DFT results

When Ir$_{7}$Y$_{3}$B$_{2}$ (space group No. 166) is calculated with r2SCAN, the reflectance (450 nm) is 56 %, the reflectance (550 nm) is 61 %, the reflectance (633 nm) is 63 % and the reflectance (650 nm) is 63 %. We ran r2SCAN on TaTiN (space group No. 123) and found that its reflectance (450 nm) is 54 %, its reflectance (550 nm) is 50 %, its reflectance (633 nm) is 49 % and its reflectance (650 nm) is 49 %. When Pd$_{4}$Y$_{3}$La (space group No. 6) is calculated with r2SCAN, the reflectance (450 nm) is 43 %, the reflectance (550 nm) is 50 %, the reflectance (633 nm) is 53 % and the reflectance (650 nm) is 53 %. When ZnIrSr$_{2}$ (space group No. 38) is calculated with r2SCAN, the reflectance (450 nm) is 45 %, the reflectance (550 nm) is 47 %, the reflectance (633 nm) is 50 % and the reflectance (650 nm) is 50 %.